Calculated properties

compound  symmetry  case  functional  remark  result
PtAl2 (platinum dialuminide)  No. 225  freestanding 0.21 nm (110) film, 1 atomic layer, 300 K, current along [1-10]  PBEsol + non-self-consistent spin-orbit coupling on rescaled r2SCAN geometries  not checked against measurements  ballistic conductance divided by width (Gb/W) 3.06 G₀/nm; area-normalized ballistic conductance 1.14 ×10¹⁵ S/m²; bulk-normalized ballistic conductance per area 1.33; σ/σ_bulk (same constant τ) 1.28
AuAl2 (purple gold)  No. 225  freestanding 1.06 nm (110) film, 5 atomic layers, 300 K, current along [1-10]  r²SCAN  not checked against measurements  ballistic conductance divided by width (Gb/W) 9.31 G₀/nm; area-normalized ballistic conductance 0.680 ×10¹⁵ S/m²; bulk-normalized ballistic conductance per area 0.954; σ/σ_bulk (same constant τ) 0.745
TiSi2 (titanium disilicide)  No. 70  freestanding 1.24 nm (111) film, with a the shortest axis and c the longest, 20 atomic layers, both faces Si-terminated and cut 0.28 Å above the next Si layer, with 4.4 O atoms/nm² adsorbed in an ordered layer on the top face, 300 K, current along [1-10]  PBEsol on rescaled r2SCAN geometries  not checked against measurements; partly reconstructed from the ideal cut  ballistic-limit G/W (chemical potential shift Δμ = -0.2 eV) 7.25 G₀/nm; ballistic-limit G/W (chemical potential shift Δμ = -0.1 eV) 6.65 G₀/nm; ballistic-limit G/W (chemical potential shift Δμ = +0.1 eV) 5.94 G₀/nm; ballistic-limit G/W (chemical potential shift Δμ = +0.2 eV) 5.09 G₀/nm
TaN (tantalum mononitride)  No. 225  freestanding 0.64 nm (111) film, 5 atomic layers, both faces Ta-terminated, 300 K, current along [10-1]  RPBE on rescaled r2SCAN geometries  not checked against measurements  ballistic-limit G/W (chemical potential shift Δμ = -0.2 eV) 4.54 G₀/nm; ballistic-limit G/W (chemical potential shift Δμ = -0.1 eV) 4.97 G₀/nm; ballistic-limit G/W (chemical potential shift Δμ = +0.1 eV) 7.34 G₀/nm; ballistic-limit G/W (chemical potential shift Δμ = +0.2 eV) 7.82 G₀/nm
WSi2 (tungsten disilicide)  No. 139  freestanding 1.14 nm (110) film, 5 atomic layers, with 5.6 N atoms/nm² adsorbed in an ordered layer on the top face, 300 K, current along [1-10]  RPBE on rescaled r2SCAN geometries  not checked against measurements  ballistic conductance divided by width (Gb/W) 6.71 G₀/nm; area-normalized ballistic conductance 0.453 ×10¹⁵ S/m²; bulk-normalized ballistic conductance per area 3.41; σ/σ_bulk (same constant τ) 1.39; ballistic conductance normalised by that of the bare film for the same transport direction 1.04
Rh (rhodium metal)  No. 225  freestanding 3.95 nm (111) film, 18 atomic layers, 300 K, current along [10-1]  RPBE on rescaled r2SCAN geometries  not checked against measurements; functionals differ widely on its moments  ballistic-limit G/W (chemical potential shift Δμ = -0.2 eV) 96.8 G₀/nm; ballistic-limit G/W (chemical potential shift Δμ = -0.1 eV) 94.8 G₀/nm; ballistic-limit G/W (chemical potential shift Δμ = +0.1 eV) 93.7 G₀/nm; ballistic-limit G/W (chemical potential shift Δμ = +0.2 eV) 93.5 G₀/nm
MoP (molybdenum phosphide)  No. 187  freestanding 1.11 nm (0001) film, 7 atomic layers, both faces Mo-terminated, with 5.5 Cl atoms/nm² adsorbed in an ordered layer on the top face, 300 K, current along [1-100]  PBEsol on rescaled r2SCAN geometries  not checked against measurements; the adsorbed atoms are so close that they probably repel and overlap  ballistic-limit G/W (chemical potential shift Δμ = -0.2 eV) 10.2 G₀/nm; ballistic-limit G/W (chemical potential shift Δμ = -0.1 eV) 10.6 G₀/nm; ballistic-limit G/W (chemical potential shift Δμ = +0.1 eV) 8.83 G₀/nm; ballistic-limit G/W (chemical potential shift Δμ = +0.2 eV) 8.52 G₀/nm
Pd2Al3  P-3m1  free-standing 1.48 nm thick (11-20) film, 7 atomic layers, 300 K, current along [1-100]  PBEsol on rescaled r2SCAN geometries  not checked against measurements  ballistic-limit G/W (chemical potential shift Δμ = -0.2 eV) 9.93 G₀/nm; ballistic-limit G/W (chemical potential shift Δμ = -0.1 eV) 10.4 G₀/nm; ballistic-limit G/W (chemical potential shift Δμ = +0.1 eV) 9.50 G₀/nm; ballistic-limit G/W (chemical potential shift Δμ = +0.2 eV) 9.80 G₀/nm
Re (rhenium)  No. 194  freestanding 2.95 nm (10-11) film, 28 atomic layers, both faces Re-terminated and cut 0.35 Å above the next layer, 300 K, current along [1-210]  PBEsol + non-self-consistent spin-orbit coupling on rescaled r2SCAN geometries  not checked against measurements  ballistic-limit G/W (chemical potential shift Δμ = -0.2 eV) 32.0 G₀/nm; ballistic-limit G/W (chemical potential shift Δμ = -0.1 eV) 30.3 G₀/nm; ballistic-limit G/W (chemical potential shift Δμ = +0.1 eV) 30.5 G₀/nm; ballistic-limit G/W (chemical potential shift Δμ = +0.2 eV) 30.4 G₀/nm
NbAs (niobium arsenide)  No. 109  freestanding 1.13 nm (112) film, 10 atomic layers, unlike faces with the top one Nb-terminated, with 3.2 H atoms/nm² adsorbed in an ordered layer on the top face, 300 K, current along [1-10]  PBEsol + non-self-consistent spin-orbit coupling on rescaled r2SCAN geometries  not checked against measurements; functionals differ widely on its moments  ballistic-limit G/W (chemical potential shift Δμ = -0.2 eV) 1.81 G₀/nm; ballistic-limit G/W (chemical potential shift Δμ = -0.1 eV) 2.63 G₀/nm; ballistic-limit G/W (chemical potential shift Δμ = +0.1 eV) 3.32 G₀/nm; ballistic-limit G/W (chemical potential shift Δμ = +0.2 eV) 2.32 G₀/nm
Mo3Si (trimolybdenum silicide)  No. 223  freestanding 0.18 nm (100) film, 1 atomic layer, both faces Mo/Si-terminated, 300 K, current along the less conductive in-plane <100> axis  RPBE on rescaled r2SCAN geometries  not checked against measurements; partly reconstructed from the ideal cut; functionals differ widely on its moments; very sensitive to the Fermi level  ballistic-limit G/W (chemical potential shift Δμ = -0.2 eV) 1.22 G₀/nm; ballistic-limit G/W (chemical potential shift Δμ = -0.1 eV) 0.621 G₀/nm; ballistic-limit G/W (chemical potential shift Δμ = +0.1 eV) 1.00 G₀/nm; ballistic-limit G/W (chemical potential shift Δμ = +0.2 eV) 2.32 G₀/nm
Ag  Fm-3m  free-standing 1.19 nm thick (111) film, 5 atomic layers, with 6.9 Cl atoms/nm² adsorbed in an ordered layer on the top face, 300 K, current along [10-1]  r²SCAN  not checked against measurements; the adsorbed atoms are so close that they probably repel and overlap  ballistic conductance divided by width (Gb/W) 9.96 G₀/nm; area-normalized ballistic conductance 0.651 ×10¹⁵ S/m²; bulk-normalized ballistic conductance per area 0.718; σ/σ_bulk (same constant τ) 0.523; ballistic conductance normalised by that of the bare film for the same transport direction 0.699
AlSc  No. 221  freestanding 1.86 nm (100) film, 11 atomic layers, both faces Al-terminated, 300 K, current along [011]  RPBE on rescaled r2SCAN geometries  not checked against measurements  ballistic-limit G/W (chemical potential shift Δμ = -0.2 eV) 11.4 G₀/nm; ballistic-limit G/W (chemical potential shift Δμ = -0.1 eV) 10.9 G₀/nm; ballistic-limit G/W (chemical potential shift Δμ = +0.1 eV) 9.23 G₀/nm; ballistic-limit G/W (chemical potential shift Δμ = +0.2 eV) 9.46 G₀/nm
Al3Zr (zirconium trialuminide)  No. 139  freestanding 1.08 nm (001) film, D023 structure, 7 atomic layers, both faces Al-terminated and cut 2.14 Å above the next Al/Zr layer, 300 K, current along [010]  PBEsol on rescaled r2SCAN geometries  not checked against measurements  ballistic-limit G/W (chemical potential shift Δμ = -0.2 eV) 8.21 G₀/nm; ballistic-limit G/W (chemical potential shift Δμ = -0.1 eV) 8.53 G₀/nm; ballistic-limit G/W (chemical potential shift Δμ = +0.1 eV) 7.12 G₀/nm; ballistic-limit G/W (chemical potential shift Δμ = +0.2 eV) 7.27 G₀/nm
AlMo3  No. 223  freestanding 0.61 nm (110) film, 7 atomic layers, both faces Mo-terminated and cut 0.87 Å above the next Al layer, 300 K, current along [001]  PBEsol + non-self-consistent spin-orbit coupling on rescaled r2SCAN geometries  not checked against measurements; functionals differ widely on its moments  ballistic-limit G/W (chemical potential shift Δμ = -0.2 eV) 4.99 G₀/nm; ballistic-limit G/W (chemical potential shift Δμ = -0.1 eV) 5.82 G₀/nm; ballistic-limit G/W (chemical potential shift Δμ = +0.1 eV) 8.19 G₀/nm; ballistic-limit G/W (chemical potential shift Δμ = +0.2 eV) 7.07 G₀/nm
ZrSi2 (zirconium disilicide)  No. 63  freestanding 0.73 nm (001) film, 4 atomic layers, 300 K, current along [100]  RPBE on rescaled r2SCAN geometries  not checked against measurements  ballistic conductance divided by width (Gb/W) 3.64 G₀/nm; area-normalized ballistic conductance 0.382 ×10¹⁵ S/m²; bulk-normalized ballistic conductance per area 1.12; σ/σ_bulk (same constant τ) 0.803